Calculations on the monoanion [TeF3(OH)2]⁻ in water solution (distorted square pyramidal, singlet) with ωB97M-V/SMD//B3LYP-D4 with no outer waters yield an intrinsic atomic orbital (IAO) charge of the Te atom of 2.18 e, a ⟨q_IAO⟩ of the F ligands of -0.72 e, a mean IAO charge of the hydroxo ligands of -0.52 e and a most positive H atomic charge (IAO) of 0.406 e.